Ca2Hf3O8 (space group C2/m) was studied in r2SCAN, where its mean distance from Ca to its 6 nearest neighbours equals 2.408 Å.
BaIrRhO6 (space group P312, trigonal) ([0001] axis strained uniaxially by +0.5%) was studied in HISS+SOC (remark: doubtful), where its calculated band gap equals 0.35 eV.